{"formula": "N at the grain boundary of a Σ13 (431)[-111] symmetric tilt bicrystal of bcc Mo", "case": "interstitial, 0.99 solute atoms per nm²", "xc": "PBEsol + Landauer transport", "remark": "the same calculation in r2SCAN missed its lab check on pure metals' clean boundaries; may not be converged", "specific resistance added to the clean boundary's [fΩ m²]": 0.017, "specific resistance [fΩ m²]": 0.788, "mean electron reflection probability [%]": 49.2, "Landauer conductance per area [×10¹⁵ S/m²]": 0.6240}
{"formula": "Ru at the Σ3(111)[1-10] symmetric tilt CTB of fcc Cu", "case": "substituting for Cu, 3.01 solute atoms per nm²", "xc": "LAK + Landauer transport", "remark": "the same calculation in r2SCAN missed its lab check on pure metals' clean boundaries; the solute hardly binds there; the solute's site lies off the boundary plane; may not be converged", "specific resistance added to the clean boundary's [fΩ m²]": 0.425, "specific resistance [fΩ m²]": 0.451, "mean electron reflection probability [%]": 33.5, "Landauer conductance per area [×10¹⁵ S/m²]": 0.7422}